DFT results

With r2SCAN ΔSCF, we obtain for an In atom (neighbours O at 2.02, 2.10, 2.12, 2.14 and 2.43 Å; nearest metal Zn at 2.89 Å; 2.45 Å from the defect) at an O vacancy (charge +2; the missing O was bonded to 2 In and 1 Zn; nearest metals Zn at 2.0 Å, In at 2.5 Å, In at 2.6 Å, Zn at 2.8 Å and Zn at 3.0 Å) in amorphous phase of InGaZnO4 (270 K/ps quench) (remark: not checked against measurements; a learned potential made the glass; includes a lasting rearrangement of the glass; without the cell's charged background, about 0.2 eV higher per unit of positive charge) an In 3d binding energy relative to the average for indium in the defect-free film of 0.17 eV.